formula; system; functional; remark; IIR per cell (E ⊥ surface) [km/mol]
α-cristobalite SiO2(101) surface with 4.9 single silanol groups per nm²; band of the C-C stretch of CH3 bonded to C (one mode per cell) at the reacting site after the step Hf-O-H* + ZnEt2 → Hf-O-ZnEt* + C2H6 (earlier: HfCl4 binds at O-H and loses Cl as HCl, then H2O replaces the grafted group's Cl with OH, releasing HCl (three times)), 1.6 nm² cell; rev-vdW-DF2; "not checked against measurements; the product may have lower forms"; 1.3